formula & system & theory & remark & core-level O 1s binding energy (from the vacuum level of the adsorbate-free surface, calibrated to one measured line) [eV] & core-level O 1s binding-energy shift (relative to the substrate's own line) [eV] \\
\hline
non-crystalline SiO2 carrying 4.1 Si-CH3 terminations per nm² of surface & O atom (in O2; bonded to O, and to C of the surface) of reacted O3 (split into CH3O (with CH3 from the slab, with no bond to the surface) and O2 (on C and Si)), surface coverage 0.69 nm⁻² & HSE06 ΔSCF on r2SCAN+rVV10 geometries & its lab check passed, but had no case like this; one small patch, and a learned potential made the glass; other products may be lower; less sure, as electrons probably drifted into a level that the hole pulls down & 538.79 & 1.51 \\